First-principles data

Formula	Symmetry	Theory	Remark	Formation energy [eV atom⁻¹]	measured
NaLiTa2O6	R3	SevenNet-0 (machine-learned potential)	-	-2.7	-
Li₃InGa intermetallic	R3m	AM05	doubtful: it includes the strain energy of another functional's geometry	-0.3	-
Hf₂TiCN₂	P-3m1	PBE	-	-1.5	-
zirconium orthosilicate	P2	PBEsol	-	-3.0	ZrSiO4 (tetragonal, I41/amd): formation enthalpy = -486.4 kcal/mol (298 K)